Calculated properties

Within r2SCAN shifted to the HSE06 gap, Ag₂F₈PdTl in #65 is found to have a direct absorption at 589 nm of 27 per μm.
NiSe₇Ta₂ in #12 was studied in HSE06+SOC, where its undoped Seebeck coefficient (best conducting, 300 K) equals -19 μV/K and its undoped Seebeck coefficient (second, 300 K) equals 20 μV/K.
K₂O₁₂SrV₄ in #125 (T = 300 K) was studied in DFT (r2SCAN), where its four phonon percent of heat carrying phonons scattering equals 13 and its tunnelling percent of conductivity equals 33.
The 197Au Mössbauer resonance in AuGe₄Sr₂Zn₃ in #115 was studied in DFT (r2SCAN), where its quadrupole splitting (Au) equals -0.75 mm/s, its field gradient Vzz (Au) equals -7.03 ×10²¹ V/m² and its field gradient's asymmetry (Au) equals 0.00.
Within DFT (r2SCAN), C₃Na₃O₉Y in #40 (T = 300 K) is found to have a frequency below which heat is carried (90%) of 168 cm-1.
HgN₃ in #14 was studied in r2SCAN+rVV10, where its field gradient Vzz (Hg) equals -57.9 ×10²¹ V/m², its field gradient's asymmetry (Hg) equals 0.12, its quadrupole coupling size (Hg) equals 541 MHz and its highest NQR line (Hg) equals 271 MHz.
Within r2SCAN+SOC, CuNi₃Pd₂ in #12 is found to have an orbital moments (spins along [1 0 −0.11], Cu) of 0.004 μB and an orbital moments (spins along b, Cu) of 0.004 μB.
Within DFT (r2SCAN), 33R-CSi in #160 is found to have a refractive indices for light polarised (across c) of 2.562. As measured, CSi (α, P63mc) has a refractive index of 2.654 (in the basal plane, 298 K).
Within DFT (r2SCAN), BaPdPu₂S₄ in #63 is found to have a band centre from the valence band top (filled shells, Pu 5f) of -0.93 eV and a band centre from the valence band top (filled shells, S 3p) of -3.70 eV.
Within DFT (r2SCAN), the 197Au Mössbauer resonance in Al₄Au₂Hf₃ in #12 is found to have a quadrupole splitting (Au) of 1.03 mm/s, a field gradient Vzz (Au) of 9.72 ×10²¹ V/m² and a field gradient's asymmetry (Au) of 0.10.
Ni₃Pt₂ in #139 was studied in DFT (r2SCAN), where its field gradient Vzz (Pt) equals 3.57 ×10²¹ V/m² and its field gradient's asymmetry (Pt) equals 0.00.
A Va_V center in O₅TaV in #14 (Wyck. 4e, frac. coords 0.15 0.74 0.56, defect's lowest-energy growth limit) was studied in r2SCAN with HSE06 band edges, where its formation energy with Fermi level at valence band top (charge +3) equals 0.22 eV.
Within r2SCAN with HSE06 band edges, a Baᵢ center in Ba₃F₃N in #11 (equilibrated with the crystal's decomposition phases) is found to have a formation energy with Fermi level at valence band top (charge +2) of -0.98 eV.
Within r2SCAN+rVV10 with HSE06 band edges, a Fᵢ center in CF₂Sc₂ in #164 (at the defect's most favorable μ limit) (remark: further charges may be stable) is found to have a formation energy with Fermi level at valence band top (charge +3) of 0.74 eV and a formation energy with Fermi level at valence band top (charge +2) of 1.43 eV.
P4̄3m Cu₃TaTe₄(100) grown on Ibam Na₃AgO₂(110) was studied in r2SCAN+rVV10, where its work of separation equals 0.73 J/m² and its interface dipole equals 1.93 eV.
Within DFT (r2SCAN), BeS in #186 is found to have a largest Pockels coefficient of 0.29 pm/V and a largest n3r of 3.16 pm/V.
Within r2SCAN with HSE06 band edges, a vanadium self-interstitial in Ba₂N₃V in #64 (remark: further charges may be stable) is found to have a classical barrier to nonradiative capture (hole capture at charge +2) of 0.40 eV.
a CoAl(110) coating on LiAlO₂(100) was studied in r2SCAN+rVV10 with HSE06 band edges, where its electron barrier equals 2.97 eV.
AuPdPtTe₄ in #74 was studied in r2SCAN+rVV10, where its field gradient Vzz (Au) equals 1.63 ×10²¹ V/m², its field gradient's asymmetry (Au) equals 0.65, its quadrupole coupling size (Au) equals 21.5 MHz and its highest NQR line (Au) equals 11.5 MHz.
Co₂Ga₂IrMn₂Pt in #115 was studied in DFT (r2SCAN), where its quadrupole coupling size (Ir) equals 16.1 MHz, its highest NQR line (Ir) equals 8.03 MHz, its field gradient Vzz (Pt) equals 1.06 ×10²¹ V/m² and its field gradient's asymmetry (Pt) equals 0.00.
Within r2SCAN with HSE06 band edges, a Ti_Nb center in LuNbO₄ in #13 is found to have a transition level above valence band (0/-1) of 1.04 eV and a transition level below conduction band (0/-1) of 3.93 eV.
Ag2CdSiTe3S in Cm was studied in r2SCAN+rVV10, where its rms displacement along one axis at 0 K (Ag) equals 0.056 Å, its rms displacement along one axis at 0 K (Cd) equals 0.050 Å, its rms displacement along one axis at 0 K (Si) equals 0.051 Å, its rms displacement along one axis at 0 K (Te) equals 0.043 Å and its rms displacement along one axis at 0 K (S) equals 0.055 Å.
Pm3̄m NbIr₃(111) grown on P3₂21 SiO₂(101̄0) was studied in r2SCAN+rVV10, where its interface dipole equals 0.42 eV.
Within HSE06+SOC, hole-type charge carriers in ordered Ca₂Ge₀.₅Si₀.₅ in #166 is found to have a highest power factor over relaxation time (300 K) of 45 ×10¹⁰ W/(m K² s), a highest power factor over relaxation time (600 K) of 59 ×10¹⁰ W/(m K² s) and a highest power factor over relaxation time (900 K) of 66 ×10¹⁰ W/(m K² s).
monoclinic Ga₂Se₃ was studied in DFT (r2SCAN), where its rms displacement along one axis at 0 K (Ga) equals 0.045 Å and its rms displacement along one axis at 0 K (Se) equals 0.045 Å.
MnAlO4 in I41md was studied in hybrid DFT (HSE06), where its computed band gap equals 0.1 eV.
Within DFT (r2SCAN), the 193Ir Mössbauer resonance in IrNi₁₄Pt in #38 is found to have a quadrupole splitting (Ir) of -0.81 mm/s, a field gradient Vzz (Ir) of -4.75 ×10²¹ V/m² and a field gradient's asymmetry (Ir) of 0.80.
Within r2SCAN+rVV10 with HSE06 band edges, Mn on Mg's site in Mg2TeSe in I-42d (in the growth that favours it most) (remark: further charges may be stable) is found to have a formation energy with Fermi level at valence band top (charge +2) of 0.51 eV, a formation energy with Fermi level at valence band top (charge +1) of -0.05 eV and a formation energy with Fermi level at valence band top (charge 0) of 0.17 eV.
the Si–a-Sc₀.₇Ta₀.₃O₁.₈ interface was studied in r2SCAN with hybrid band edges (remark: a learned potential made the glass; this method failed its lab check), where its electron barrier equals 1.143 eV.
Within DFT (r2SCAN), ordered CuIn₀.₅Al₀.₅SeS in #5 is found to have a rms displacement along one axis at 0 K (Cu) of 0.055 Å, a rms displacement along one axis at 0 K (In) of 0.041 Å, a rms displacement along one axis at 0 K (Al) of 0.052 Å, a rms displacement along one axis at 0 K (Se) of 0.042 Å and a rms displacement along one axis at 0 K (S) of 0.051 Å.
Within r2SCAN+SOC, CrNbP in #62 is found to have a magnetic anisotropy constant of 0.17 MJ/m³, a magnetic anisotropy energy of 0.044 meV per magnetic atom, a magnetic anisotropy field of 0.81 T, a magnetic hardness parameter of 0.87 and a bound on the energy product of 56 kJ/m³.
Within r2SCAN+SOC, FeHf₆P₂ in #189 is found to have an orbital moments (spins along c, Fe) of 0.069 μB.